First-principles data

According to SCAN, WGeSi in I4mm, no. 107 has a DOS within ~0.2 eV of E$_F$ of 0.115 states/eV per atom.
At the revPBE level, TaAl in P4/mmm (+2% uniaxial strain along [001], other dimensions held) (remark: doubtful) shows a DOS within ~0.2 eV of E$_F$ of 0.348 states/eV per atom.
At the LDA+SOC level, PtPdNi$_2$Si$_4$ in Pm, no. 6 shows a DOS within ~0.2 eV of E$_F$ of 0.339 states/eV per atom.
According to GGA-PBEsol, Pt$_5$CoSi$_2$Ge in Pm, no. 6 ((001)-plane biaxial strain: +1%) has a DOS within ~0.2 eV of E$_F$ of 0.541 states/eV per atom, an electron spin polarization in an energy window around E$_F$ of -29.18 %, a largest atomic spin magnetic moment of 0.422 μB, a strain energy E$_s$ of 2.004 meV/atom and an average in-plane stress (σ$_{xx}$ + σ$_{yy}$)/2 (tensile > 0) of 2.308 GPa.
According to GGA-PBEsol, Au$_3$Cu$_3$Sn$_2$ in Pmm2, no. 25 has a DOS within ~0.2 eV of E$_F$ of 0.264 states/eV per atom.
At the DFT-LDA level, cadmium(II) selenide (CdSe) in Cmcm, no. 63 (remark: doubtful) shows a DOS within ~0.2 eV of E$_F$ of 0.100 states/eV per atom.
According to PBE+D3(BJ), Au$_2$Ga$_2$SeTe$_3$ in Pmm2, no. 25 (at 4.5 GPa) (remark: doubtful) has a DOS within ~0.2 eV of E$_F$ of 0.385 states/eV per atom.
According to DFT-LDA, PbVO$_2$Se in P4/mmm, no. 123 (keeping the PbZrO$_2$Se lattice) has a DOS within ~0.2 eV of E$_F$ of 0.406 states/eV per atom, an electron spin polarization in an energy window around E$_F$ of 94.31 % and a largest atomic spin magnetic moment of 1.395 μB.